compound	space group	theory	result	measured
Pb27CrSn8Te36	Amm2, no. 38	r²SCAN+rVV10	D_calc 7.71 g/cm3; energy relative to competing phases 17 meV/atom; cohesive energy per atom 3.28 eV/atom	-
rhombohedral perovskite cesium germanium iodide	-	r²SCAN+rVV10	D_calc 4.63 g/cm3; energy relative to competing phases -14 meV/atom; cohesive energy per atom 2.77 eV/atom	-
Nb3W2B6	Cmmm, no. 65	r²SCAN	D_calc 10.34 g/cm3; energy relative to competing phases 4 meV/atom; cohesive energy per atom 7.23 eV/atom; electronic DOS g(E_F) 0.35 per eV per atom	-
InNbO4 (indium niobate)	P2/c, no. 13	r²SCAN+rVV10	D_calc 6.27 g/cm3; cohesive energy per atom 6.03 eV/atom	-
La2Mn2Si2N	C2/m, no. 12	r²SCAN	D_calc 5.79 g/cm3; energy relative to competing phases 35 meV/atom; cohesive energy per atom 4.92 eV/atom; electronic DOS g(E_F) 0.28 per eV per atom	-
Er2Cr2C3	C2/m, no. 12	r²SCAN	D_calc 8.59 g/cm3; energy relative to competing phases -21 meV/atom; electronic DOS g(E_F) 0.37 per eV per atom	-
BaAg2Ge2	I4/mmm, no. 139	r²SCAN	D_calc 7.20 g/cm3; energy relative to competing phases 17 meV/atom; cohesive energy per atom 3.47 eV/atom; electronic DOS g(E_F) 0.35 per eV per atom	-
BiB15Se16	Cm, no. 8	r²SCAN+D4	D_calc 4.87 g/cm3; energy relative to competing phases 161 meV/atom	-
ludwigite-type Ni2GaO2(BO3)	-	r²SCAN+U	D_calc 5.46 g/cm3; energy relative to competing phases 22 meV/atom	-
V2Se3S	Pm, no. 6	r²SCAN+rVV10	D_calc 5.22 g/cm3; energy relative to competing phases 23 meV/atom; cohesive energy per atom 4.41 eV/atom; electronic DOS g(E_F) 0.37 per eV per atom	-
Dy2InTe	P6_3/mmc, no. 194	r²SCAN	D_calc 7.92 g/cm3; energy relative to competing phases 130 meV/atom; electronic DOS g(E_F) 0.55 per eV per atom	-
Cd3BeS4	I-42m, no. 121	r²SCAN+rVV10	D_calc 4.52 g/cm3; energy relative to competing phases 27 meV/atom; cohesive energy per atom 3.39 eV/atom	-
Ni16Sn15GeO48	R3	HSE	D_calc 6.71 g/cm3; energy relative to competing phases 53 meV/atom	-
Mg2HgZnS4	I-4, no. 82	r²SCAN	D_calc 4.08 g/cm3; energy relative to competing phases 32 meV/atom; cohesive energy per atom 3.25 eV/atom	-
AgZn2InS4	I-42m, no. 121	r²SCAN	D_calc 4.56 g/cm3; energy relative to competing phases 18 meV/atom; cohesive energy per atom 3.26 eV/atom	-
TaV5C3	C2/m	r²SCAN	D_calc 7.52 g/cm3; energy relative to competing phases 109 meV/atom; cohesive energy per atom 6.50 eV/atom; electronic DOS g(E_F) 0.65 per eV per atom	-
K2AgP	Cmcm, no. 63	r²SCAN	D_calc 3.21 g/cm3; energy relative to competing phases -42 meV/atom; cohesive energy per atom 2.44 eV/atom	-
Ag2GeS3	Cc, no. 9	r²SCAN+rVV10	D_calc 5.06 g/cm3; energy relative to competing phases -6 meV/atom; cohesive energy per atom 3.55 eV/atom	Ag2GeS3 (orthorhombic, Cmc21): density 4.82 g/cm³ (experimental)
Mn2RuSi	I-4m2, no. 119	r²SCAN	D_calc 7.68 g/cm3; energy relative to competing phases 22 meV/atom; cohesive energy per atom 4.76 eV/atom; electronic DOS g(E_F) 0.43 per eV per atom	-
Ag2MgSiTe4	I-42m, no. 121	r²SCAN	D_calc 5.17 g/cm3; energy relative to competing phases 17 meV/atom; cohesive energy per atom 2.98 eV/atom	-
Si2BP	I-42d	r²SCAN	D_calc 2.67 g/cm3; energy relative to competing phases 38 meV/atom; cohesive energy per atom 4.93 eV/atom	-
Hf2PSe2	R-3m, no. 166	optB86b-vdW	D_calc 8.35 g/cm3; energy relative to competing phases 3 meV/atom; electronic DOS g(E_F) 0.27 per eV per atom	-
Y2Cu3Si	P2_1/m, no. 11	r²SCAN	D_calc 6.14 g/cm3; energy relative to competing phases 28 meV/atom; cohesive energy per atom 4.56 eV/atom; electronic DOS g(E_F) 0.40 per eV per atom	-
Ga2AlAsTe2Se	Cm, no. 8	r²SCAN+rVV10	D_calc 5.02 g/cm3; cohesive energy per atom 3.47 eV/atom	-
Sr5La5CuNi4O20	P1	r²SCAN+U	D_calc 6.37 g/cm3; energy relative to competing phases 2 meV/atom; electronic DOS g(E_F) 0.02 per eV per atom	-
MgZrNiZn3	R3m	r²SCAN	D_calc 6.70 g/cm3; cohesive energy per atom 2.99 eV/atom; electronic DOS g(E_F) 0.647 per eV per atom	-
Ti2InC	P63/mmc	r²SCAN+rVV10	D_calc 6.21 g/cm3; energy relative to competing phases -41 meV/atom; cohesive energy per atom 5.86 eV/atom; electronic DOS g(E_F) 0.28 per eV per atom	density 6.19 g/cm³ (X-ray diffraction)
Bi3InTe6	R3m, no. 160	r²SCAN+rVV10	D_calc 7.35 g/cm3; energy relative to competing phases 13 meV/atom; cohesive energy per atom 2.83 eV/atom	-
Pt4Ag	I4/m, no. 87	r²SCAN	D_calc 18.90 g/cm3; energy relative to competing phases 54 meV/atom; cohesive energy per atom 5.08 eV/atom; electronic DOS g(E_F) 1.13 per eV per atom	-
MgAu2Ga	P6_3/mmc, no. 194	r²SCAN+rVV10	D_calc 11.35 g/cm3; energy relative to competing phases -20 meV/atom; cohesive energy per atom 3.54 eV/atom; electronic DOS g(E_F) 0.21 per eV per atom	-
LaIrSi3	I4mm, no. 107	r²SCAN	D_calc 7.60 g/cm3; energy relative to competing phases -60 meV/atom; cohesive energy per atom 5.91 eV/atom; electronic DOS g(E_F) 0.31 per eV per atom	-
Cs2NaGaP2	Ibam, no. 72	r²SCAN+rVV10	D_calc 4.07 g/cm3; cohesive energy per atom 2.76 eV/atom	Cs2NaGaP2 (phase not stated): density 4.01 g/cm³ (orthorhombic, X-ray density)